First-principles data

Within rev-vdW-DF2, ordered PbS0.25Se0.5Te0.25 (Pmm2, No. 25) (-4.5% isotropic strain within the (001) plane) is found to have a calculated smallest valence-to-conduction band gap at the same k-point of 0.814 eV.
Within PET-OMat-S (machine-learned potential), MnFeNi2P2 (Pmn21) is found to have a lowest q = 0 optical phonon frequency ν_opt (minus sign if imaginary) of 102.7 cm-1.